Simulation summary

formula, space group, system, method, net magnetic moment μ [Bohr magnetons per atom], lab value
L12 PtNi3, Pm-3m, -1% biaxial strain in the (110) plane, WC, 0.6, "unstrained PtNi3 (Cu3Au type, Pm-3m): saturation moment per atom = 0.415 μB (0 K, ordered state)"